Computed values

With r2SCAN meta-GGA, we obtain for SrTi2ZrO6 [P4/mmm, no. 123] (at 4 GPa) (remark: doubtful) a magnetization M of 0.0 μ_B/atom.

Calculations on Li2FeP2S6 [P312, no. 149] (+0.5% biaxial strain in the (0001) plane) with DFT (PBEsol) yield a magnetization M of 0.4 μ_B/atom.

With DFT (PBE), we obtain for SrPbRu2O6 [I-42m] (+0.5% biaxial strain in the (001) plane) a magnetization M of 0.4 μ_B/atom.

With PBE+U, we obtain for EuGd2Ta2O9 [I4/mmm, no. 139] a magnetization M of 1.5 μ_B/atom.

Calculations on NbMo2ReS8 [P3m1, no. 156] with rev-vdW-DF2 yield a magnetization M of 0.0 μ_B/atom.

With DFT (PBEsol), we obtain for CoPt3Ni2 [C2/m] (-0.75% biaxial strain in the (001) plane) a magnetization M of 0.7 μ_B/atom.

With DFT (PBEsol), we obtain for Fe7CoNi6 [P4/mmm] (-2.4% uniaxial strain along [001]) a magnetization M of 1.6 μ_B/atom.

With PBE+D3(BJ), we obtain for AlVAs2I2 [Amm2] (+3% uniaxial strain along [100], other dimensions held) a magnetization M of 0.0 μ_B/atom.

Calculations on CoPd2Ni3 [Amm2, no. 38] (-1.2% biaxial strain in the (001) plane) with DFT (PBE) yield a magnetization M of 0.7 μ_B/atom.

Calculations on PtFe [Pm-3m] with DFT (PBE) (remark: not the ground state) yield a magnetization M of 1.7 μ_B/atom. As measured, PtFe (L1_0, P4/mmm) has a saturation moment per atom of 1.7 μB (approximate value, magnetometry).

Calculations on Sr2TiMnO6 [Fm-3m] with DFT (PBEsol) (remark: not the ground state) yield a magnetization M of 0.3 μ_B/atom.

With DFT (PBE), we obtain for La16Fe4Al9 [Amm2] a magnetization M of 0.0 μ_B/atom.

With LDA (VWN), we obtain for CrNi3 [R-3m] (-2.4% biaxial strain in the (0001) plane) a magnetization M of 0.0 μ_B/atom.

Calculations on Ni2MnTl [Fm-3m] with DFT (PBE) yield a magnetization M of 1.1 μ_B/atom.

Calculations on TmVO4 [I4_1/amd, no. 141] (-2% uniaxial strain along [110]) with DFT (PBE) yield a magnetization M of 0.3 μ_B/atom.

Calculations on Mn2FeTaO6 [R3] with PBE+U yield a magnetization M of 0.5 μ_B/atom.